compound  symmetry  system  functional  remark  result
zinc-blende aluminum phosphide  F-43m, #216  iron dopant on an aluminum site (Fe_Al)  r2SCAN with HSE06 band edges  such peaks were too low in GaN; this method missed its lab check on levels  emission peak if radiative (hole capture at charge -1) 1.42 eV
anosovite-type tantalum(V) nitride  -  nickel dopant on a tantalum site (Ni_Ta), occupying 8f with 6 N neighbours at an average 2.09 Å  r2SCAN with HSE06 band edges  such peaks were too low in GaN; this method missed its lab check on levels  emission peak if radiative (electron capture at charge -1) 0.57 eV